Computed values

Task: estimate the r2SCAN meta-GGA result for Be2OsFe2Si3 in P4/mmm (remark: the magnetic order is undecided).
Answer: largest site-resolved magnetic moment 0.37 μ_B, magnetic polarization J 0.00 T, abs((N_↑ − N_↓)/(N_↑ + N_↓)) at E_F 0.00 % and energy change from FM to the most stable non-FM ordering -1 meV per magnetic atom